{"compound": "Co₂Cu₂NiAl₅", "space_group": "P1̄", "method": "DFT (r2SCAN)", "density of states within about 0.4 eV of the Fermi energy [states/eV per atom]": 0.435}
{"compound": "LaLuP₂", "space_group": "R3̄m", "method": "DFT-PBEsol", "density of states within about 0.4 eV of the Fermi energy [states/eV per atom]": 0.156}
{"compound": "VW₃Se₈", "space_group": "Pmm2", "method": "r2SCAN+rVV10", "density of states within about 0.4 eV of the Fermi energy [states/eV per atom]": 0.283}
{"compound": "AgBiTe₂", "space_group": "P4/mmm", "method": "TASK", "density of states within about 0.4 eV of the Fermi energy [states/eV per atom]": 0.355}
{"compound": "Ge7Si6C", "space_group": "R3m", "system": "at 12 GPa", "method": "MS1", "density of states within about 0.4 eV of the Fermi energy [states/eV per atom]": 0.058}
{"compound": "ScRhCoSi₂", "space_group": "C2", "method": "r2SCAN-L", "density of states within about 0.4 eV of the Fermi energy [states/eV per atom]": 0.514}
{"compound": "Nb2WSi3C6", "space_group": "P3m1", "method": "DFT (r2SCAN)", "density of states within about 0.4 eV of the Fermi energy [states/eV per atom]": 0.267}
{"compound": "TaSn₃S₂Se₆", "space_group": "P3m1", "system": "pressurized to 1.5 GPa", "method": "r2SCAN+D3(BJ)", "density of states within about 0.4 eV of the Fermi energy [states/eV per atom]": 0.196}
{"compound": "CTe₂", "space_group": "Ibam", "system": "pressurized to 6 GPa", "method": "HSE06+D3(BJ)", "density of states within about 0.4 eV of the Fermi energy [states/eV per atom]": 0.277}
{"compound": "Cu₃Co₄Ni₅", "space_group": "Pmm2", "system": "pressurized to 5 GPa", "method": "DFT (r2SCAN)", "density of states within about 0.4 eV of the Fermi energy [states/eV per atom]": 0.916, "spin polarization around the Fermi energy [%]": -68.43, "maximum local spin moment [Bohr magnetons]": 1.990}
{"compound": "Ba₂YAuO₆", "space_group": "P4/mmm", "system": "P4/mmm ordered phase, 33% dissimilar pairs", "method": "hybrid DFT (HSE06)", "density of states within about 0.4 eV of the Fermi energy [states/eV per atom]": 0.503}
{"compound": "GaBNSb", "space_group": "P3m1", "system": "pressurized to 3 GPa", "method": "DFT (LDA)", "density of states within about 0.4 eV of the Fermi energy [states/eV per atom]": 0.143}
{"compound": "NbSn₄S₈Se₂", "space_group": "P3m1", "method": "mBEEF", "density of states within about 0.4 eV of the Fermi energy [states/eV per atom]": 0.148}
{"compound": "VMo3Se5Te3", "space_group": "P3m1", "method": "r2SCAN+rVV10", "density of states within about 0.4 eV of the Fermi energy [states/eV per atom]": 0.510, "spin polarization around the Fermi energy [%]": 20.01, "maximum local spin moment [Bohr magnetons]": 1.429}
{"compound": "W₃GaC₂", "space_group": "P6₃/mmc", "system": "pressurized to 16 GPa", "method": "hybrid DFT (HSE06)", "density of states within about 0.4 eV of the Fermi energy [states/eV per atom]": 0.460}
{"compound": "Pd₃InSn₂", "space_group": "P6/mmm", "system": "P6/mmm ordered phase, 60% dissimilar pairs", "method": "revTPSS", "density of states within about 0.4 eV of the Fermi energy [states/eV per atom]": 0.365}